Simulation summary

When monoclinic SrAgCsBr4 (space group P21/m) is calculated with r2SCAN+rVV10, the mean Cs Bader volume is 39.3 Å3, the mean Ag Bader volume is 22.3 Å3, the mean Sr Bader volume is 20.0 Å3 and the mean Br Bader volume is 39.3 Å3.